First-principles data

Crystal, Space group, Method, Net moment [μB/atom]
Ni3HgPbS2, "R-3m, no. 166", r2SCAN, 0.00
Rb2LuMnO4, "P-1, no. 2", r²SCAN+U+rVV10, 0.00
YbPt, "Pnma, no. 62", r2SCAN, 0.00
NpO3, "Pnma, no. 62", r2SCAN, 0.00
Ca2ScIr2, Immm, r2SCAN, 0.00
BaLuO2Cl, "Cmcm, no. 63", HSE06, 0.00
RbLuCl4, "P2/c, no. 13", r²SCAN+rVV10, 0.00
Hf3V2Pt3C, "P63/mcm, no. 193", r2SCAN, 0.00
Sc4Fe5Co3, "P2, no. 3", PBE, 0.99
Li3NbO4, "I-42m, no. 121", HSE06, 0.00
AuCu3-type YPt3, -, r2SCAN, 0.00
Na2PdH2, "I4/mmm, no. 139", r²SCANh, 0.00